Simulation summary

Task: estimate the rev-vdW-DF2 on r2SCAN+rVV10 geometries result for one CH4 molecule on free-standing graphene with a six-atom hole (one ring) whose 6 rim atoms are replaced by N (remark: r2SCAN+rVV10 missed its lab check on the few such cases measured; the molecule can also react with the sheet; partly strain, at r2SCAN+rVV10's lattice constant).
Answer: ΔETS for permeation (vs. free gas) 1.28 eV and activation energy for permeation from the physisorbed state 1.46 eV